{"formula": "hexagonal FeMn3Ta2", "sg": "P63/mmc", "case": "double counting: fixed, bands: pbesol, kelvin: 600", "xc": "PBEsol+DMFT at 600 K with a fixed double counting, paramagnetic", "paramagnetic DMFT band gap [eV]": 0.0, "DMFT mass enhancement": 1.66, "Sommerfeld coefficient γ per formula unit from DMFT [mJ/(mol K²)]": 40.8, "largest PM-state long-lived site magnetic moment along one axis calculated with DMFT [μB]": 0.74, "largest DMFT instantaneous on-site magnetic moment (z component) [μB]": 2.17}
{"formula": "triclinic GeN", "sg": "P-1", "xc": "r²SCAN", "ΔEf [eV per atom]": -0.08}
{"formula": "trigonal Cu2MnCr2WSr3", "sg": "P-3m1", "xc": "r²SCAN", "density [g cm⁻³]": 5.13, "ΔE vs. competing phases [meV/atom]": 76, "cohesive energy Ec [eV per atom]": 3.45, "density of states at the Fermi level [per eV per atom]": 0.35}
{"formula": "tetragonal ZnCdNa2Br4", "sg": "I-42m", "xc": "derived from G0W0 from HSE06", "Eg(G0W0) − Eg(HSE06) [eV]": 1.51}
{"formula": "triclinic Mn2S3O12", "sg": "P-1", "xc": "r²SCAN+U+rVV10", "magnetic moment [Bohr magnetons per atom]": 0.00}
{"formula": "trigonal IrMg3O6", "sg": "P-31c", "xc": "r²SCAN", "E(lowest collinear) − E(spin spiral) [meV per magnetic atom]": 3.0, "turn angle per unit length of the magnetic spiral [° per nm]": 476, "real-space periodicity of the spiral magnetic order [Å]": 8}
{"formula": "orthorhombic ZrZnGeO5", "sg": "Pbam", "xc": "r²SCAN+U", "magnetic moment [Bohr magnetons per atom]": 0.00}
{"formula": "tetragonal V2ScGe", "sg": "P4/mmm", "xc": "r²SCAN", "ΔEf [eV per atom]": -0.48}
{"formula": "double perovskite TaLa2LiO6", "xc": "evGW0 from r²SCAN", "minimum vertical QP gap in eigenvalue-only self-consistent GW with fixed W (evGW0) [eV]": 7.14}
{"formula": "triclinic VTi2TeSe4", "sg": "P1", "xc": "r²SCAN+rVV10", "theoretical Eg [eV]": 0.00}
{"formula": "monoclinic HfZn2GeO6", "sg": "P21/c", "xc": "r²SCAN", "average volume per atom [Å³/atom]": 12.3}
{"formula": "orthorhombic Sn3UPm", "sg": "Cmmm", "xc": "r²SCAN", "remark": "4f moments left out", "magnetic moment [Bohr magnetons per atom]": 0.00}
{"formula": "orthorhombic Pa2Se3(3 0 1) slab", "sg": "Pnma", "xc": "r²SCAN", "work function Φ [eV]": 3.78}
{"formula": "orthorhombic AlCa2F7", "sg": "Pnma", "xc": "r²SCAN", "shear modulus G [GPa]": 21, "elastic modulus [GPa]": 58}
{"formula": "triclinic Cr4O7", "sg": "P-1", "xc": "r²SCAN", "magnetic moment [Bohr magnetons per atom]": 0.91}
{"formula": "tetragonal Cu3SrO4", "sg": "P4/mmm", "xc": "r²SCAN+U", "average volume per atom [Å³/atom]": 13.3}
{"formula": "NbAsO4", "sg": "P21/c", "case": "no spin", "xc": "r²SCAN+rVV10", "average volume per atom [Å³/atom]": 14.0}
{"formula": "orthorhombic NbLaO3", "sg": "Pnma", "xc": "r²SCAN", "K0 [GPa]": 180}
{"formula": "rhombohedral GaBi3Se6", "sg": "R-3m", "xc": "r²SCAN+rVV10", "ΔEf [eV per atom]": -0.34}
{"formula": "orthorhombic SbAsS3", "sg": "Pnma", "xc": "r²SCAN+rVV10", "density [g cm⁻³]": 4.11, "ΔE vs. competing phases [meV/atom]": 36, "cohesive energy Ec [eV per atom]": 3.23, "measured": "SbAsS3 (getchellite, P21/c): density = 4.02 g/cm³ (from X-ray cell)"}
{"formula": "Co6Ir", "sg": "I4/mmm", "xc": "r²SCAN", "average volume per atom [Å³/atom]": 11.9}
{"formula": "monoclinic RuCoV2GeAs", "sg": "P21/m", "xc": "r²SCAN", "K0 [GPa]": 174}
{"formula": "orthorhombic Zr3InN5", "sg": "Cmcm", "xc": "r²SCAN+rVV10", "magnetic moment [Bohr magnetons per atom]": 0.00}
{"formula": "rhombohedral BeAl3B6O16H3", "sg": "R3m", "xc": "HSE06", "theoretical Eg [eV]": 8.37}